According to Stillinger-Weber (force field), ordered Hg0.25Zn0.75S0.25Te0.75 (No. 156) (remark: without LO-TO splitting) has a highest zone-center phonon of 398 cm-1. According to HSE, Zn substituting for Ni (5-fold site) in TiNi2Si3 (I4/mmm) (1 in 16) has a substitution energy of 3.05 eV. According to HSE, a (001)-oriented surface of Pd4CaGe2 (No. 136) (9.6 Å thick) has a density of states within about 0.2 eV of the Fermi level of 0.511 states/eV per atom. According to DFT-LDA, a neutral missing tin atom in ordered Sn0.5Ge2.5C (No. 1) (32-atom cell, chemical potentials of the pure elements) (remark: doubtful: it includes the strain energy of another functional's geometry) has a formation energy of 2.96 eV. At the BEEF-vdW level, an indium-for-zinc substitution in ordered Hg0.5Zn0.5Se (No. 122) (1 of 8 replaced) (remark: doubtful: it includes the strain energy of another functional's geometry) shows a substitution energy of 0.58 eV. At the HSE level, the (10-10) surface of NiAs-type BaO (P63/mmc) (16.2 Å film) shows a mean distance to the nearest neighbour of 2.678 Å, a distance between the film's outermost nuclei of 14.87 Å and a shortest distance between two atoms of 2.594 Å. At the r2SCAN+D3(BJ)-ATM level, a selenium-for-bromine substitution in a sheet of scandium tribromide (ScBr3) (doped with 16.7% selenium) shows a net spin moment of the cell of 1 μB and a largest spin moment on one atom of 0.641 μB. At the SCAN level, ZrVN2 (P4/mmm) shows a reflectance at 589 nm of 17.37 %, a refractive index at 589 nm of 2.172, an extinction coefficient at 589 nm of 0.673, a refractive index at 193 nm of 2.522 and an extinction coefficient at 193 nm of 1.480. According to r²SCAN, a (001)-oriented surface of Rh2W (No. 141) (22.9 Å thick) has a work function of 4.98 eV. According to GGA-PBEsol, SnHgAg2S2Te2 (No. 5) has a calculated gap between filled and empty levels of 0.053 eV. At the SG4 level, PdCaO3 (No. 63) shows a calculated band gap of 0.70 eV. At the r²SCAN level, a neutral missing platinum atom in Pd5Pt2 (No. 12) (28-atom host supercell) shows a mean outward shift of the defect site's first shell of neighbours of -0.046 Å and a largest shift of a host atom of 0.086 Å. According to r2SCANh, a neutral missing lutetium atom in Al2LuLaO6 (No. 44) (40-atom host supercell) has a calculated widest gap near the Fermi level of 5.119 eV, a calculated gap between filled and empty levels of 0.446 eV, a net spin moment of the cell of 2.999 μB and a largest spin moment on one atom of 0.554 μB. According to MACE-MPA-0 (machine-learned potential), Mg3RhCu2In3 (P-62m) has a lowest optical phonon at the zone centre (negative if imaginary) of 38.27 cm⁻¹. At the HSE level, a (010)-oriented surface of ordered GeS0.5Se0.25Te0.25 (No. 11) (5.9 Å thick) shows an electron affinity of 3.97 eV. According to GGA-PBEsol, a neutral calcium-on-gallium antisite (site 2 of 3) in Ga4InPt3Ca2 (No. 115) (30-atom cell, chemical potentials of the pure elements) has a formation energy of 0.80 eV. According to GGA-PBEsol, Zr5NbC5 (C2/m) has a density of states within about 0.4 eV of the Fermi level of 0.333 states/eV per atom. According to optB88-vdW, a neutral Ag vacancy in La3RhAg2In3 (P31m) (27-atom cell) has a density of states within about 0.4 eV of the Fermi level of 0.926 states/eV per atom. According to vdW-DF-C09, a (110)-oriented surface of gallium vanadate (GaVO4) (No. 63) (13.8 Å thick) has a calculated smallest direct gap of 0.404 eV. According to r2SCAN+rVV10, a neutral missing oxygen atom (site 7 of 8) in ordered AlTa0.5Nb0.5O4 (No. 8) (36-atom cell, chemical potentials of the pure elements) (remark: doubtful: it includes the strain energy of another functional's geometry) has a formation energy of 7.11 eV. According to HSE, a lead-for-titanium substitution in AlB2-type titanium diboride (doped with 5.56% lead) has a density of states within about 0.4 eV of the Fermi level of 0.136 states/eV per atom. At the HSE level, the (010) surface of Mg2HgS3 (Fdd2) (6.1 Å film) shows a mean distance to the nearest neighbour of 2.393 Å, a distance between the film's outermost nuclei of 4.168 Å and a shortest distance between two atoms of 2.368 Å. At the DFT-LDA level, a neutral chlorine self-interstitial in ordered CsCl0.25I0.75 (No. 65) (32-atom cell, chemical potentials of the pure elements) (remark: doubtful: it includes the strain energy of another functional's geometry) shows a formation energy of -0.16 eV. According to MS-PBEl, FeCs4O3 (No. 2) has a largest spin moment on one atom of 3.392 μB. At the r2SCAN+SOC level, MgYAl4 (P-3m1) shows a density of states within about 0.4 eV of the Fermi level of 0.424 states/eV per atom. At the AM05 level, a neutral missing barium atom in In4AgPd3Ba2 (No. 21) (30-atom cell, chemical potentials of the pure elements) (remark: doubtful: it includes the strain energy of another functional's geometry) shows a formation energy of 3.02 eV. According to DFT-LDA, MgHgZn2Te4 (P3m1) (remark: doubtful: the gap is so narrow that the bands may be inverted) has an electron effective mass of 0.04 m_e. According to SevenNet-0 (machine-learned potential), Bi5Ba (No. 71) (remark: doubtful: it relaxed to a cell whose proportions differ from the given one's by over 8%) has a lowest optical phonon at the zone centre (negative if imaginary) of 10.17 cm⁻¹. According to HSE, Bi2NiO6 (No. 136) has a density of states within about 0.4 eV of the Fermi level of 0.085 states/eV per atom and a spin polarisation near the Fermi level of 80.69 %. According to BLYP+D3(BJ), BiCa4Te2Br (No. 66) has an electron effective mass of 0.35 m_e. According to DFT-LDA, Al3CuNiPt3 (No. 146) has a density of states within about 0.4 eV of the Fermi level of 0.424 states/eV per atom. At the OFR2 level, a neutral Ru-on-Si antisite in Ru3GeSi2 (P4/mmm) (24-atom cell, from the pure elements) (remark: doubtful: it includes the strain energy of another functional's geometry) shows a formation energy of 2.68 eV.